First-principles data

crystal  space group  functional  result
K3Al2H9  P63/mmc  r²SCAN  hole mass (in the ab plane) 1.4 m_e; hole mass (along c) 1.4 m_e
NpCoC2  Amm2  r²SCAN  plasma frequency 1.29 eV; rms Fermi velocity 1.42 ×10⁵ m/s; resistivity times mean free path 48.8 ×10⁻¹⁶ Ω m²; lowest plasma frequency 0.83 eV; highest plasma frequency 1.62 eV; resistivity times mean free path along best axis 36.4 ×10⁻¹⁶ Ω m²
Mn2F7  C2/m  r2SCAN+U  magnetisation 0.68 T
Ca4PtGe3  Pmm2  r²SCAN  interband ε2 (3 eV) 11; interband ε2 (5 eV) 7.0
tetragonal La2Rh3PdSi4  P-4m2, No. 115  r²SCAN  unscreened plasma energy of free electrons 3.96 eV; least unscreened plasma energy over polarisations 2.38 eV; lowest plasmon 15.77 eV; plasmonic quality −ε1/ε2 at 633 nm 0.26; sunlight absorbed by an opaque piece 41 %; daylight through a 10 nm film 39 %
cubic ScFe4Ru  F-43m, No. 216  r²SCAN  volume 13.6 Å³ per atom
tetragonal CsMg4BiSb2  P4/mmm, No. 123  r2SCAN+rVV10  electron density of states mass 0.36 m_e; effective density of conduction states at 300 K 5.4e+18 per cm³; distance to the next conduction band 1.11 eV; hole mass 0.90 m_e; hole density of states mass 2.1 m_e; effective density of valence states at 300 K 7.8e+19 per cm³
monoclinic K2TbTmO4  P2/m, No. 10  r2SCAN shifted to the HSE06 gap  refractive index at long wavelengths 1.80; electronic permittivity 3.25; refractive index at 589 nm 1.83; birefringence at long wavelengths 0.071; birefringence at 589 nm 0.076; Abbe number 43